* α-SiO$_2$(0001) (quartz) with 9.7 geminal Si–OH groups per nm², reacted F2 (split into FHO (with OH from the slab, with no bond to the surface) and F (on Si)), coverage 0.70 per nm²: r2SCAN on r2SCAN+rVV10 geometries (remark: other products may be lower) vacuum-level shift upon adsorption (vs. the adsorbate-free surface) 0.11 eV
* fluorine-passivated Si(100)-2×1 surface with a single F on every dimer atom, reacted BCl3 (split into BCl2F (with F from the slab, with no bond to the surface) and Cl (on Si)), coverage 0.85 per nm²: r2SCAN on r2SCAN+rVV10 geometries (remark: other products may be lower) vacuum-level shift upon adsorption (vs. the adsorbate-free surface) -0.15 eV
* a-Al$_2$O$_3$ with OH coverage of 7.2 nm⁻², intact adsorbed tBuCOOH, coverage 0.90 per nm²: r2SCAN on r2SCAN+rVV10 geometries (remark: one small patch, and a learned potential made the glass; the surface is metastable, as it has a lower form) vacuum-level shift upon adsorption (vs. the adsorbate-free surface) -0.61 eV
* β-Si$_3$N$_4$ (0001) facet functionalized with NH$_2$ at 6.0/nm² and NH at 6.0/nm², adsorbed product of the step N-Ta(NMe2)4* + NH3 → N-Ta(NH2)(NMe2)3* + HNMe2 (earlier: Ta(NMe2)5 binds at N-H and loses NMe2 as HNMe2), coverage 0.67 per nm²: r2SCAN on r2SCAN+rVV10 geometries (remark: the product may have lower forms) vacuum-level shift upon adsorption (vs. the adsorbate-free surface) 0.10 eV